PBEsol+SOC predicts that Lu2Zn2Al4SiGe (space group Amm2) has an electronic DOS in a window of about ±0.2 eV centered on the Fermi energy of 0.470 states/eV per atom.
optB88-vdW gives CuPSe (space group Pmn2_1) an electronic DOS in a window of about ±0.2 eV centered on the Fermi energy of 0.430 states/eV per atom.
DFT (PBEsol) predicts that the V-Ta-Nb-Ir compound VTaNbIr (space group F-43m) has an electronic DOS in a window of about ±0.2 eV centered on the Fermi energy of 0.595 states/eV per atom, an arithmetic mean of the Voigt and Reuss shear moduli of 113.0 GPa, a modulus of elasticity (Hill average) of 294.4 GPa, a C11 of 439.8 GPa, a C12 of 152.4 GPa and a C44 of 96.21 GPa.
HISS gives Hf4AuSiC2 (space group P-6m2) (same cell size and shape as Ta4AuSiC2) an electronic DOS in a window of about ±0.2 eV centered on the Fermi energy of 0.321 states/eV per atom.
DFT (PBEsol) gives the Pt-Cu compound Pt7Cu (space group Fm-3m) (remark: doubtful) an electronic DOS in a window of about ±0.2 eV centered on the Fermi energy of 1.260 states/eV per atom.
AM05 predicts that Ga3Al2N4Sb (space group Cm) has an electronic DOS in a window of about ±0.2 eV centered on the Fermi energy of 0.158 states/eV per atom.
MS1 gives yttrium tungsten boride (YWB4) (space group P6/mmm) an electronic DOS in a window of about ±0.2 eV centered on the Fermi energy of 0.265 states/eV per atom.
DFT (r2SCAN) gives lanthanum copper oxide (LaCuO3) (space group R-3c) (+2.4% uniaxial deformation along [11-20]) an electronic DOS in a window of about ±0.2 eV centered on the Fermi energy of 0.255 states/eV per atom, a total energy per atom referenced to zero strain of 3.122 meV per atom and a tension-positive uniaxial stress of 3.974 GPa.
hybrid DFT (HSE06) predicts that Hf2Cd (space group I4/mmm) (on the lattice of Hf2Sb) has an electronic DOS in a window of about ±0.2 eV centered on the Fermi energy of 0.683 states/eV per atom and a Fermi velocity averaged over the Fermi surface of 4.818 10⁵ m/s.
DFT-LDA gives barium copper arsenide (BaCu4As2) (space group Cmmm) (at 15 GPa) an electronic DOS in a window of about ±0.2 eV centered on the Fermi energy of 0.339 states/eV per atom.
r2SCAN+rVV10 gives niobium tungsten titanium carbide (NbWTiC3) (space group P3m1) (same cell size and shape as NbWSiC3) an electronic DOS in a window of about ±0.2 eV centered on the Fermi energy of 0.386 states/eV per atom.
DFT (r2SCAN) gives the Sr-Mg-Zn compound SrMgZn3 (space group I-4m2) an electronic DOS in a window of about ±0.2 eV centered on the Fermi energy of 0.531 states/eV per atom, an intraband plasma frequency ω_p (isotropic average) of 6.348 eV, a bare in-plane plasma frequency ω_p,ab of 6.508 eV, a c-axis Drude plasma frequency of 6.015 eV, a direction-averaged ρλ of 10.20 10⁻¹⁶ Ω m² and a resistivity–mean free path product in the basal plane of 9.338 10⁻¹⁶ Ω m².
DFT (PBEsol) gives Ge3C (space group R-3m) (same cell size and shape as Si3C) an electronic DOS in a window of about ±0.2 eV centered on the Fermi energy of 0.210 states/eV per atom.
DFT (PBEsol) predicts that the Ir-Co-Al compound IrCoAl2 (space group Fm-3m) has an electronic DOS in a window of about ±0.2 eV centered on the Fermi energy of 0.436 states/eV per atom, a Fermi velocity averaged over the Fermi surface of 3.412 10⁵ m/s, an intraband plasma frequency ω_p (isotropic average) of 4.303 eV and a direction-averaged ρλ of 16.28 10⁻¹⁶ Ω m².
DFT (PBEsol) gives ordered TaMo0.5W1.5 (space group Cmmm) an electronic DOS in a window of about ±0.2 eV centered on the Fermi energy of 0.493 states/eV per atom, an arithmetic mean of the Voigt and Reuss shear moduli of 110.2 GPa, a modulus of elasticity (Hill average) of 291.9 GPa, an intraband plasma frequency ω_p (isotropic average) of 7.064 eV, a direction-averaged ρλ of 8.528 10⁻¹⁶ Ω m² and a ν_VRH of 0.324.
SOGGA gives the Ru-Co-Al compound Ru2CoAl4 (space group R-3m) (+1% uniaxial deformation along [11-20]) an electronic DOS in a window of about ±0.2 eV centered on the Fermi energy of 0.510 states/eV per atom, a total energy per atom referenced to zero strain of 0.869 meV per atom and a tension-positive uniaxial stress of 2.084 GPa.
HSE12s gives GeSiC (space group P3m1) (at 9 GPa) an electronic DOS in a window of about ±0.2 eV centered on the Fermi energy of 0.164 states/eV per atom.
optB88-vdW gives zirconium tin telluride (ZrSn2Te6) (space group R-3) an electronic DOS in a window of about ±0.2 eV centered on the Fermi energy of 0.760 states/eV per atom.
TPSS gives α-TiAu an electronic DOS in a window of about ±0.2 eV centered on the Fermi energy of 0.528 states/eV per atom and a Fermi velocity averaged over the Fermi surface of 4.087 10⁵ m/s.
HSEsol+SOC predicts that barium lanthanum telluride (BaLaTe2) (space group R-3m) (+1% (0001) biaxial strain) has an electronic DOS in a window of about ±0.2 eV centered on the Fermi energy of 0.414 states/eV per atom, a Fermi velocity averaged over the Fermi surface of 6.213 10⁵ m/s, a total energy per atom referenced to zero strain of 1.399 meV per atom and a half-trace of the in-plane stress tensor (compression negative) of 0.564 GPa.
HSE03 predicts that CdCuOS (space group P4/nmm) (remark: doubtful: it relaxed to a cell whose proportions differ from the given one's by over 8%) has an electronic DOS in a window of about ±0.2 eV centered on the Fermi energy of 0.166 states/eV per atom.
SOGGA gives the Au-Sn compound Au8Sn (space group I4/mmm) (same cell size and shape as Pt8Sn) (remark: doubtful) an electronic DOS in a window of about ±0.2 eV centered on the Fermi energy of 0.268 states/eV per atom.
optB88-vdW predicts that the V-Ni compound V2Ni (space group P-3m1) has an electronic DOS in a window of about ±0.2 eV centered on the Fermi energy of 1.538 states/eV per atom.
DFT (PBEsol) gives Y3IrNi2Al3 (space group P-62m) (on the lattice of Y3IrPd2Al3) an electronic DOS in a window of about ±0.2 eV centered on the Fermi energy of 0.787 states/eV per atom.
hybrid DFT (HSE06) predicts that La3Bi2Se (space group Immm) has an electronic DOS in a window of about ±0.2 eV centered on the Fermi energy of 0.291 states/eV per atom.
optB88-vdW gives Hf3Se4Te2 (space group C2/m) (-1.5% (100) biaxial strain) an electronic DOS in a window of about ±0.2 eV centered on the Fermi energy of 0.126 states/eV per atom, a total energy per atom referenced to zero strain of 3.283 meV per atom and a half-trace of the in-plane stress tensor (compression negative) of -1.130 GPa.
hybrid DFT (HSE06) gives Fe3PtB2 (space group Fmm2) an electronic DOS in a window of about ±0.2 eV centered on the Fermi energy of 0.304 states/eV per atom, a spin polarization ratio near the Fermi energy of -16.99 % and a maximum local spin moment of 3.191 μB.
DFT-LDA gives zirconium silicide (ZrSi2) (space group P6/mmm) an electronic DOS in a window of about ±0.2 eV centered on the Fermi energy of 0.523 states/eV per atom and a Fermi velocity averaged over the Fermi surface of 7.244 10⁵ m/s.
DFT (PBEsol) gives VAg2 (space group P6/mmm) (remark: not the ground state; doubtful) an electronic DOS in a window of about ±0.2 eV centered on the Fermi energy of 0.619 states/eV per atom, a Fermi velocity averaged over the Fermi surface of 2.822 10⁵ m/s, an arithmetic mean of the Voigt and Reuss shear moduli of 52.49 GPa, a modulus of elasticity (Hill average) of 141.1 GPa, a C11 of 250.2 GPa and a C12 of 132.2 GPa.
HISS+SOC predicts that C15 NbCr2 (-1.6% uniaxial deformation along [001]) has an electronic DOS in a window of about ±0.2 eV centered on the Fermi energy of 0.558 states/eV per atom, a total energy per atom referenced to zero strain of -1.198 meV per atom and a tension-positive uniaxial stress of 3.075 GPa.
PBEsol+SOC gives the Ag-Co compound Ag3Co (space group I4/mmm) (remark: not the ground state) an electronic DOS in a window of about ±0.2 eV centered on the Fermi energy of 1.225 states/eV per atom, a maximum local spin moment of 1.747 μB and a max. abs. orbital moment on a single atom of 0.230 μB.
DFT (r2SCAN) predicts that CoPd3 (space group P4/mmm) (+1% biaxial strain in the (001) plane) has an electronic DOS in a window of about ±0.2 eV centered on the Fermi energy of 0.942 states/eV per atom, a Fermi velocity averaged over the Fermi surface of 3.835 10⁵ m/s, a spin polarization ratio near the Fermi energy of -62.84 %, a maximum local spin moment of 2.247 μB and a half-trace of the in-plane stress tensor (compression negative) of 1.944 GPa. When unstrained CoPd3 (phase not stated) is measured, the ordered moment is 2 μB (for Co, neutron diffraction).